{"compound": "orthorhombic ordered Ga0.5Al0.5Sb0.5As0.5", "space_group": "Pmm2", "method": "v2-sregTM", "strong-absorption onset (α = 10 μm⁻¹) [eV]": 1.888, "reflectivity at 589 nm [%]": 38.58, "RI at 589 nm": 4.131, "extinction coefficient at 589 nm": 0.759, "RI at 193 nm": 0.915, "extinction coefficient at 193 nm": 2.453}
{"compound": "2H-cuprous aluminate", "space_group": "P6_3/mmc", "method": "DFT-r2SCAN", "strong-absorption onset (α = 10 μm⁻¹) [eV]": 2.929, "reflectivity at 589 nm [%]": 18.15, "RI at 589 nm": 2.484, "extinction coefficient at 589 nm": 0.000, "RI at 193 nm": 1.644, "extinction coefficient at 193 nm": 0.695}